DFT results

According to HSE06 on r²SCAN geometries, a Ga atom (bonded to 4 O; 3.92 Å from the defect) at interstitial H (charge -1; as H on metal; nearest metals In at 1.7 Å, In at 2.3 Å, Ga at 3.0 Å, In at 3.1 Å and Ga at 3.1 Å) in amorphous In-Ga oxide (In:Ga = 1:2) (remark: such values missed their lab check; a learned potential made the glass; usually not the lowest form at this charge; the sign means little, as η is near 1) has a C_Q(⁷¹Ga) of 18.5 MHz.
According to LAK on r²SCAN geometries, a Ga atom (bonded to 5 O; 3.52 Å from the defect) at interstitial H (charge -1; as H on metal; nearest metals Ga at 1.6 Å, Ga at 2.3 Å, Ga at 3.0 Å, Ga at 3.1 Å and Ga at 3.2 Å) in amorphous Ga2O3 (remark: such values missed their lab check; a learned potential made the glass; usually not the lowest form at this charge) has a C_Q(⁷¹Ga) of -25.1 MHz.